Computed values

LDA run on AlTe (space group R-3m) finished: formation energy from the elements = -0.32 eV atom⁻¹
WC run on Hg2Pb4Se2TeS3 (space group C2) finished: directionally averaged hole effective mass (harmonic mean) = 0.634 m₀
DD-RSH-CAM run on HgBe3Te4 (space group P-43m) finished: calculated energy band gap = 1.96 eV
PBEsol run on AuAgRh2Hf8 (space group I4/mmm), -2% biaxial strain in the (110) plane finished: average DOS within approximately ±0.4 eV of the Fermi level = 0.604 states/eV per atom, ΔE vs. the undeformed cell = 10.31 meV atom⁻¹, average of the two in-plane principal stresses (tension taken as positive) = -4.323 GPa